{"compound": "CpNiNO + CH₃OH → Ni(CH₃O)(NO) + CpH (gas phase)", "method": "ωB97X-D3(BJ)", "remark": "spin-contaminated", "Ni–C bond distance (reacting bond, first reactant) [Å]": 2.14, "Mayer bond order in reactant 1 of the Ni–C bond involved in the reaction": 1.74, "Hirshfeld partial charge on the Ni atom of the first reactant [e]": 0.17}
{"compound": "gaseous IrOI", "system": "name: iodooxoiridium", "method": "binary-encounter-Bethe (BEB) theory on G0W0 levels//ωB97X-D3(BJ)", "remark": "not checked against measurements; a ground state's spin is unsure; spin-contaminated", "maximum total electron ionization cross section σ_max [Å²]": 12.7, "position of the maximum in the electron ionisation cross-section [eV]": 70}
{"compound": "amorphous Ga-Zn oxide (Ga:Zn = 1:5)", "system": "Zn atom (bonded to 4 O at 1.96 to 2.01 Å) (the higher in coupling of 2 such), defect-free, quenched sample 7", "method": "DFT (r2SCAN)", "remark": "such values missed their lab check; a learned potential made the glass", "QCC C_Q for Zn-67 [MHz]": 19.2, "EFG tensor asymmetry": 0.17}
{"compound": "amorphous gallium zinc oxide with an atomic Ga:Zn ratio of 5:1", "system": "Ga atom (neighbours O at 1.85, 1.86 and 1.88 Å; H at 1.55 Å; nearest metal Zn at 2.98 Å; 1.55 Å from the defect) at interstitial H (charge -1; as H on metal; nearest metals Ga at 1.5 Å, Zn at 2.0 Å, Ga at 3.0 Å, Ga at 3.3 Å and Ga at 3.3 Å)", "method": "DFT (r2SCAN)", "remark": "not checked against measurements; a learned potential made the glass; usually not the lowest form at this charge; includes a lasting rearrangement of the glass; without the cell's charged background, about 0.2 eV higher per unit of positive charge; with the core hole its sign may differ", "initial-state chemical shift of the Ga 1s binding energy from its mean in the defect-free film [eV]": 0.09, "Ga 1s BE shift (initial state only, same atom, defective minus pristine) [eV]": 0.28}
{"compound": "amorphous In-Ga-Zn oxide (In:Ga:Zn = 2:3:1)", "system": "Ga atom (with a share of the trapped electrons; neighbours O at 1.90, 1.96 and 2.01 Å; nearest metal Ga at 2.62 Å; 1.43 Å from the defect) at an O vacancy with one H 2.9 Å away (charge -1; as H on metal; the missing O was bonded to 1 In and 2 Ga; the metals nearest to the vacant site are Ga at 1.4 Å, Ga at 1.6 Å, In at 2.2 Å, Ga at 2.8 Å and Ga at 3.5 Å)", "method": "HSE06 on r2SCAN geometries", "remark": "such values missed their lab check; a learned potential made the glass; metals trap two of the electrons, and in HSE06 such forms are almost never as stable as charge +1", "nuclear quadrupole coupling constant C_Q of ⁷¹Ga [MHz]": -23.5, "EFG tensor asymmetry": 0.22}
{"compound": "Si(001)-2×1 with all other surface sites capped by H", "system": "band of the antisymmetric deformation of GeH3 bonded to Si (mixed with the antisymmetric deformation of GeH3 bonded to Ge; 2 modes per cell) at the reacting site after the step Ge2H6(g) → GeH3* + GeH3* (at the two atoms of one dimer (bare Si and bare Ge)), 2.4 nm² cell", "method": "r2SCAN+rVV10", "remark": "the product may have lower forms", "participation of the named motion in the band [%]": 56}
{"compound": "amorphous InGaZnO4", "system": "reaction Ga-O + NH3 → Ga-NH2 + H-O of one molecule with one Ga-O bond, at one 1.85 Å bond picked for a low product, with the attacked Ga bonded to 5 O, and the leaving O to 1 Ga and 2 In at angles of 97° and 150° to the bond", "method": "PBE0-D3(BJ) on r2SCAN+rVV10 geometries", "remark": "a learned potential made the glass; the attacked bond doesn't fully break", "theoretical HOMO–LUMO gap of the transition-state cell at Γ [eV]": 3.34, "theoretical product-state energy gap of the cell at the Gamma point [eV]": 3.41}
{"compound": "pristine copper (100) surface", "system": "recoil ejection of Cu from the surface, kick 25° from the outward normal at a random open azimuth to the Cu atom, which has 8 Cu-Cu bonds to the surface and is outermost, 1.01 nm² cell at 0 K", "method": "r2SCAN molecular dynamics", "remark": "this method missed its lab check on differences between elements' cohesive energies; may be off, as the trajectory didn't conserve energy well; a weaker kick sends it skimming sideways, and might free it in the end", "threshold recoil energy [eV]": 6.62, "threshold recoil energy normalized to the frozen-atom removal energy": 1.46}
{"compound": "tungsten carbide", "space_group": "P-6m2", "system": "point defect Fe(W)", "method": "DFT (r2SCAN)", "Bader charge on Fe [e]": 0.75, "local magnetic moment on Fe [μ_B]": 1.75, "Ω_rel [Å³]": -3.3, "shortest Fe-C interatomic distance [Å]": 2.20, "shortest Fe-W interatomic distance [Å]": 2.80}
{"compound": "ferroelectric lithium niobate", "space_group": "R3c", "system": "point defect Rh(Li)", "method": "DFT (r2SCAN)", "nearest-neighbour distance d_NN of Rh (neighbour: O), charge +5 [Å]": 1.89, "Rh off-site displacement, q = +5 [Å]": 0.18, "nearest-neighbour distance d_NN of Rh (neighbour: O), charge +4 [Å]": 1.91, "Rh off-site displacement, q = +4 [Å]": 0.18, "nearest-neighbour distance d_NN of Rh (neighbour: O), charge +3 [Å]": 1.95, "Rh off-site displacement, q = +3 [Å]": 0.20}
{"compound": "pristine (-111) facet of m-ZrO₂", "system": "Cl atom (bonded to Si; 1.9 Å above the adsorbate-free surface's top heavy atom) of intact adsorbed SiCl4, coverage 0.75 per nm²", "method": "PBEsol ΔSCF on r2SCAN+rVV10 geometries", "remark": "its lab check passed, but had no case like this; at best metastable, as a reacted form is lower", "Cl 2p3/2 BE (vs. E_vac of the adsorbate-free surface, one-point calibration to experiment) [eV]": 204.07}
{"compound": "pristine (10-10) facet of β-phase Si₃N₄", "system": "P atom (bonded to 3 H, and to Si of the surface) of intact adsorbed PH3, coverage 0.76 per nm²", "method": "r2SCAN on r2SCAN+rVV10 geometries", "ground-state Bader charge of P [e]": 1.36, "Bader charge of P with the core hole (hole charge included) [e]": 0.11, "extra electrons in the adsorbate's Bader volumes with the core hole relative to the ground state (overestimate of charge transfer)": 0.28}
{"compound": "the gas-phase abstraction SiH(CH3)3 + Cl → Si(CH3)3 + HCl", "method": "ωB97X-D3(BJ)", "ΔS‡(298 K, 1 bar) relative to separated reactants on the doublet surface [J/(mol K)]": -102.8, "ZPE correction to the doublet barrier height measured from the isolated reactants [kJ mol⁻¹]": -11.7}
{"compound": "surface reaction SiCl₄* → SiCl₃* + Cl* on nickel-terminated δ-Ni₂Si(100) (axes b < a < c) precovered with 7.6 oxygen atoms/nm²", "system": "1.05 nm² cell", "method": "RPBE//rev-vdW-DF2", "remark": "the surface itself rearranges; the layer rearranges into a lower form than its reference; the layer has a lower arrangement that the search missed; counts from the reactant's rearranged layer; may include a further rebuilding of the surface; the reactant is unbound in this method, so this means little", "intrinsic activation energy of the surface step, from the adsorbed reactant [eV]": 0.84}
{"compound": "bilayer of GaSe-type GaInSe2 (Se-In-Ga-Se from the bottom) on SnSe2 midway between AbC AbbA and AbC BccB stacking", "system": "sites lettered from the bottom, anions in capitals, strained to a common lattice", "method": "HSE06-D3(BJ) on r2SCAN+rVV10 geometries", "remark": "not checked against measurements", "electrostatic potential of the top vacuum region relative to the bottom one [mV]": 301.9}
{"compound": "alpha-Al2O3", "space_group": "R-3c", "system": "Tc on Al's site, net spin 3 μB at charge +1 and 2 μB at charge 0", "method": "DFT (r2SCAN)", "remark": "from an extrapolated curve; such barriers missed their lab check, and real ones can be far lower", "classical activation energy for electron capture at charge +1, from the CC diagram [eV]": 1.88}
{"compound": "amorphous indium gallium oxide with an atomic In:Ga ratio of 2:1", "system": "In atom (neighbours O at 2.09, 2.12, 2.18 and 2.21 Å; H at 1.81 Å; nearest metal Ga at 3.20 Å; 1.81 Å from the defect) at an O vacancy holding two H (charge 0; as two H on metals; the missing O was bonded to 2 In and 2 Ga; nearest metals In at 1.9 Å, Ga at 2.1 Å, In at 2.1 Å, Ga at 2.9 Å and Ga at 3.4 Å)", "method": "LAK ΔSCF on r2SCAN geometries", "remark": "not checked against measurements; a learned potential made the glass; includes a lasting rearrangement of the glass", "E_B(In 3d) − ⟨E_B(In 3d, defect-free film)⟩ [eV]": 0.03}
{"compound": "zirconium diboride", "space_group": "P6/mmm", "system": "Ta diffusion by exchange with a vacancy, on Zr's site, paired with a vacancy of Zr", "method": "optB86b-vdW on r2SCAN geometries", "remark": "not checked against measurements; activation energies built on it missed their lab check", "E_m in the (001) plane [eV]": 6.86, "upper bound on the migration barrier for three-dimensional diffusion [eV]": 8.36, "highest saddle-point energy for solute jumps, relative to the most stable solute–vacancy pair [eV]": 6.86}
{"compound": "a bilayer of PtSSe (Se-Pt-S from the bottom) on HfS2 in AbC BaC stacking", "system": "sites lettered from the bottom, anions in capitals, strained to a common lattice", "method": "HSE06 on r2SCAN+rVV10 geometries", "remark": "not checked against measurements", "valence band edge vs. the vacuum level above the top surface (at 0.41 of the way along Γ→K) [eV]": -6.976, "layer 1 character of the valence-band maximum (bottom layer = 1) [%]": 2, "layer 2 character of the valence-band maximum (bottom layer = 1) [%]": 98, "E_CBM at M w.r.t. the vacuum above the top surface [eV]": -5.833, "fraction of the CBM probability density in layer 1 from the bottom [%]": 100, "fraction of the CBM probability density in layer 2 from the bottom [%]": 0.00}
{"compound": "zircon-type hafnium silicate", "system": "Y(Hf)-Hᵢ associate, charge -1, spin 1/2, about C1 symmetry, nucleus: O with 1 Si at 1.65 Å and 2 Hf at 2.13 to 2.20 Å, 2.11 Å from the atom with the most spin", "method": "r2SCAN on HSE06 geometries", "remark": "this charge is never the stable one; the sign means little, as η is near 1", "¹⁷O quadrupole coupling constant [MHz]": 2.54}
{"compound": "TiO₂ (anatase, 8 f.u.) with Ti partially replaced by 2 La and 1 W", "system": "lowest arrangement found, stress-free, space group P1, the ideal anatase cell's axes a ≤ b, single domain at 0 K and fixed strain", "method": "r2SCAN+rVV10 with PBEsol's Born charges and ε∞", "remark": "this method missed its lab check; the anatase cell is probably only metastable; the anatase cell is partly reconstructed; another form of the cell is lower in this method", "average total (electronic + ionic) dielectric constant": 18.8, "a-axis static dielectric constant": 24.7, "static relative permittivity along the b axis": 15.7}
{"compound": "hydroxylated monoclinic HfO2(-111), with 2.3 terminal OH, 2.3 bridging OH and 2.3 H2O per nm²", "system": "O atom (in C9H21O3Ti; bonded to C and Ti, and to Hf of the surface) of the adsorbed product of the step O-H* + Ti(OiPr)4 → O-Ti(OiPr)3* + iPrOH, coverage 0.76 per nm²", "method": "PBEsol ΔSCF on r2SCAN+rVV10 geometries", "remark": "its lab check passed, but had no case like this; the product may have lower forms", "O 1s BE (vs. E_vac of the adsorbate-free surface, one-point calibration to experiment) [eV]": 535.95, "O 1s CLS relative to the substrate component [eV]": 1.07}
{"compound": "a 2-atom Ag cluster on bare rutile TiO2(110)", "system": "lowest form found, unreacted with the surface", "method": "DFT (PBEsol)", "remark": "the same calculation in r2SCAN+rVV10 missed its lab check; depends on the slab's thickness", "energy released per atom when isolated adatoms aggregate into the cluster (positive if exothermic) [eV]": 0.75, "energy required to detach a single atom from the cluster onto the bare surface as an isolated adatom [eV]": 1.50, "E/atom above the bulk metal [eV]": 1.40, "average binding energy per atom of the supported cluster, free-atom reference (positive = bound) [eV]": 1.69}
{"compound": "h-boron nitride", "system": "Be(B)-V(N) associate, at the measured lattice, charge +1, spin 1/2, about Cs symmetry", "method": "r2SCAN on HSE06 geometries", "remark": "this charge is never the stable one", "combined contribution of all boron atoms to the net spin magnetisation [electrons]": 0.79, "combined contribution of all beryllium atoms to the net spin magnetisation [electrons]": 0.05, "combined contribution of all nitrogen atoms to the net spin magnetisation [electrons]": 0.16}
{"compound": "CH₃O on the (110) surface of molybdenum precovered with 2.9 (CH₃)₃CN species per nm²", "system": "1.75 nm² cell", "method": "optB88-vdW//rev-vdW-DF2", "remark": "the same calculation in rev-vdW-DF2 missed its lab check on clean surfaces; the clean surface's cell may differ in width", "change in E_ads with respect to the pristine surface (positive = less strongly bound) [eV]": 0.32}
{"compound": "gaseous GeH(NMe2)2", "system": "name: bis(dimethylamido)hydridogermanium", "method": "binary-encounter-Bethe (BEB) theory on Hartree-Fock orbitals with an ωB97M-V threshold", "remark": "this method missed its lab check", "maximum total electron ionization cross section σ_max [Å²]": 19.2}
{"compound": "intermediate in the aqueous cleavage of the B-O bond of B(OH)2-OSi(OH)3 (a cluster model of borosilicate glass) by F⁻", "system": "no further explicit waters, etchant at 1 mol/L, associative path; at this point: adduct", "method": "B3LYP-D4/C-PCM", "boron–oxygen separation along the bond to the leaving group [Å]": 1.478, "d(B–F) of the new bond [Å]": 1.451, "angle subtended at the central atom by the added group and the leaving group [°]": 106}
{"compound": "polar dissociation of gaseous GeCl₃(NiPr₂) under electron impact (negative ion: GeCl₃⁻, positive ion: rearranged NiPr₂⁺)", "method": "r2SCAN-D4//ωB97X-D3(BJ)", "remark": "not checked against measurements", "thermochemical threshold E_th(0 K) [eV]": 3.71}
{"compound": "amorphous indium gallium oxide with an atomic In:Ga ratio of 1:5", "system": "O atom (bonded to 1 In and 2 Ga; 2.42 Å from the defect) at an O vacancy holding one H (charge -1; as H on metal; the missing O was bonded to 1 In and 2 Ga; nearest metals Ga at 1.7 Å, In at 1.9 Å, Ga at 2.1 Å, Ga at 3.1 Å and Ga at 3.6 Å)", "method": "DFT (r2SCAN)", "remark": "such values missed their lab check; a learned potential made the glass; metals trap two of the electrons, and in HSE06 such forms are almost never as stable as charge +1", "¹⁷O quadrupolar coupling constant C_Q [MHz]": 6.13, "EFG tensor asymmetry": 0.35}
{"compound": "Mo interstitial in a-Ta₃N₅", "system": "charge 0, mean over cells", "method": "DD-PBE0 on r2SCAN geometries", "remark": "not checked against measurements; a learned potential made the glass; charge or spin leaves the guest in some cells; a saddle is unconfirmed", "energy barrier to migrate 10 Å from the most stable site [eV]": 3.72}
{"compound": "bare AlN(10-10)", "system": "band of the antisymmetric C-H stretch of CH3 bonded to N (the highest in wavenumber of 3 such; one mode per cell) at the reacting site after the step Hf(NMe2)4 → Hf(NMe2)3* + NMe2*, 0.9 nm² cell", "method": "DFT (PBEsol)", "remark": "not checked against measurements; the product may have lower forms; rough, from few k-points", "sum of the two in-plane components of the infrared intensity per cell [km/mol]": 36}
{"compound": "interstitial H near the interface of SiO2 on Si0.75Ge0.25(110) strained to Si", "system": "0.2 Å into the Si0.75Ge0.25 from interface 1, bonded to 1 Si at charge +1, bonded to 1 Si at charge -1", "method": "HISS", "remark": "one site in one model; its rebonding leaves an atom further out short of a bond; its depth differs with its charge; the same calculation in HSE06 missed its lab check", "effective correlation energy U for defect charge q = 0 [eV]": -0.64}